Computed values

With PBEsol, we obtain for Au3AsTe4 (space group I-42m) a DOS within ~0.2 eV of E$_{F}$ of 0.436 states/eV per atom.

With r²SCAN+D3(BJ)-ATM, we obtain for SnC (space group P4$_{2}$/mnm, tetragonal) (under uniaxial strain of -0.5% in the [001] direction) an atomic volume of 16.7 A^3/atom.

Experimentally, TiO2 (rutile, P42/mnm) has a highest zone-centre phonon of 826 cm⁻¹ (Raman-active B2g mode). With PBEsol, we obtain for TiO$_{2}$-II (space group Pbcn, orthorhombic) (remark: without LO-TO splitting) a highest Γ-point phonon frequency of 806 1/cm.

Calculations on Co$_{2}$WAl (space group P4/mmm, tetragonal) with PBEsol yield an atomic volume of 11.9 A^3/atom.

Calculations on Pt$_{8}$Pd (space group I4/mmm, tetragonal) with PBEsol yield a frequency of the lowest Γ-point optical mode (negative values denote imaginary frequencies) of 104.8 1/cm.

With PET-OMAD-S (machine-learned potential), we obtain for MgNbSb (space group P4/nmm) (remark: without LO-TO splitting) a highest Γ-point phonon frequency of 254 1/cm.

Calculations on CaLaZnNbO$_{6}$ (space group P1, triclinic) with PBEsol yield an atomic volume of 12.3 A^3/atom.

With r²SCAN, we obtain for MgTi$_{4}$AlC$_{2}$ (space group P$\bar{6}$m2, hexagonal) a DOS within ~0.2 eV of E$_{F}$ of 0.537 states/eV per atom.

Calculations on ordered MgTe$_{0.25}$S$_{0.75}$ (space group Cm, monoclinic) with PBEsol yield a mean clamped-ion dielectric constant of 4.624 and a n$_{∞}$ (orientational average) of 2.150.

With PET-OMat-S (machine-learned potential), we obtain for NaLiBe$_{2}$Sb$_{2}$ (space group P$\bar{3}$m1, trigonal) an elastic modulus C$_{44}$ of 9.26 GPa, a Poisson's ratio (Hill) of 0.273, a longitudinal sound speed in the polycrystalline material of 3.921 km s⁻¹, a v$_{t}$ (polycrystal) of 2.193 km s⁻¹ and an elastic Debye temperature θ$_{D}$ of 267.6 K.

With PBEsol+DMFT, we obtain for CaNi2PtAl2 (space group Cmmm) a largest paramagnetic-state d-shell local moment at long times of 0.035 μ_B, a largest instantaneous d-electron local moment of 0.946 μ_B and a quasi-particle mass in units of the bare band mass of 1.135.

Calculations on SiBiSe$_{3}$ (space group P$\bar{3}$1m, trigonal) with LDA yield an elastic modulus C$_{13}$ of 13.36 GPa, an elastic modulus C$_{33}$ of 30.57 GPa, an elastic modulus C$_{44}$ of 8.79 GPa and a Poisson's ratio (Hill) of 0.291.

With LDA, we obtain for FeNiCu2 (space group I-4m2) a DOS within ~0.2 eV of E$_{F}$ of 0.884 states/eV per atom, a mean Fermi velocity ⟨v$_{F}$⟩ of 2.582 10⁵ m/s, a spin polarization around the Fermi energy of -64.10 % and a largest on-site spin moment of 2.708 μ_B.

With HSE06, we obtain for Ta$_{6}$NiPt$_{3}$ (space group Amm2, orthorhombic) (ε$_{biax}$ = +1.5% in the (100) plane) an atomic volume of 16.8 A^3/atom.

Calculations on CaAg$_{4}$Sb$_{2}$ (space group R$\bar{3}$m, rhombohedral) with HSE06 yield an atomic volume of 22.6 A^3/atom.

Calculations on YAt3 (space group Cmcm) with PET-MAD-S 1.6+D3(BJ) (machine-learned potential) yield an enthalpy of formation of -1.44 eV per atom.